V_O defect in the interface region of a-SiO2 on a-InGaZnO4, interface model 2 (1.8 Å into the amorphous SiO2 from interface 1, total charge 0, reaction: Si-Si + a free H atom → Si• + H-Si, or a bridge of H) was studied in r2SCAN (remark: one path at one site in one model; may include a change elsewhere in the stack; only H's modes are counted; not checked against measurements), where its zero-point correction to the forward barrier (with hydrogen) equals -0.004 eV, its zero-point correction to the forward barrier (with deuterium) equals -0.003 eV, its zero-point correction to the reverse barrier (with hydrogen) equals -0.185 eV, its zero-point correction to the reverse barrier (with deuterium) equals -0.131 eV, its zero-point correction to the reaction energy (with hydrogen) equals 0.181 eV and its zero-point correction to the reaction energy (with deuterium) equals 0.128 eV.
Within r2SCAN, a Si dangling bond (three O back bonds) near the SiO2/Si(001) interface (model 4) (3.3 Å into the amorphous SiO2 from interface 1, total charge 0, reaction: Si• + H2 → Si-H + H) (remark: one path at one site in one model; the products have a lower arrangement; only H's modes are counted; the same calculation in HSE06 missed its lab check) is found to have a zero-point correction to the forward barrier (with hydrogen) of -0.105 eV, a zero-point correction to the forward barrier (with deuterium) of -0.075 eV, a zero-point correction to the reverse barrier (with hydrogen) of -0.053 eV, a zero-point correction to the reverse barrier (with deuterium) of -0.038 eV, a zero-point correction to the reaction energy (with hydrogen) of -0.052 eV and a zero-point correction to the reaction energy (with deuterium) of -0.037 eV.